First-principles data

[r2SCAN meta-GGA] ZrSnS₂Se₂ (Pm), ultrathin sheet, layer number N = 1: calculated band gap = 0.00 eV